| Crystal | Space group | System | Theory | Result |
|---|---|---|---|---|
| Al4CoLa | Pmma | (102) slab, no spin | r2SCAN | workfunction 3.6 eV |
| Hf3C2 | C2/m | - | r2SCAN | volumetric mass density 12.46 g/cc; energy relative to competing phases -14 meV/atom; crystal binding energy relative to isolated atoms 7.85 eV per atom; density of states at the Fermi level 0.33 per eV per atom |
| L21 InPd2Sc | - | (331) slab | r2SCAN | workfunction 3.8 eV |
| RbLuZnSe3 | Cmcm | - | r²SCAN+rVV10 | volumetric mass density 5.74 g/cc; energy relative to competing phases -10 meV/atom; crystal binding energy relative to isolated atoms 4.13 eV per atom |
| CoMn2Ge | Imm2 | - | r2SCAN | E_surf for the lowest-energy termination of the most easily formed face 1.38 J/m^2; work function Φ for the most stable facet and termination 4.97 eV |
| alpha-silver(II) sulfate | C2/c | - | r²SCAN+rVV10 | volumetric mass density 4.48 g/cc; energy relative to competing phases -20 meV/atom; crystal binding energy relative to isolated atoms 3.99 eV per atom |
| strontium orthogermanate | Pna2_1 | Mg interstitial (Mg_{i}) | r2SCAN | single-Mg insertion potential -0.39 V; relaxation volume of one Mg interstitial 28.6 Å^3; Mg-induced change in net cell magnetic moment (one atom added) 0.00 μ_B |
| ZrMnO3 | R3c | (11-20) slab | r²SCAN+U | E_surf 1.5 J/m^2 |